First-principles data

GaN (gallium nitride), iron–sulfur defect pair (Fe_Ga–S_N), charge +1, spin 5/2, about C3v symmetry, nucleus: Ga with 4 N at 1.93 to 1.96 Å, 2.92 Å from the atom with the most spin, mean of 3 alike; PBEsol on HSE06 geometries (remark: the isotropic part lacks core polarization); Fermi contact term for ⁶⁹Ga: 9.06 MHz; ⁶⁹Ga anisotropic hyperfine parameter b (A∥ = a + 2b): 1.41 MHz
Bi_3 on bare wz-ZnO(10-10), prior to any reaction with the substrate; PBEsol (remark: the same calculation in r2SCAN+rVV10 missed its lab check); energy of the non-flat (heaped or upright) geometry referenced to the flat-lying geometry: 0.95 eV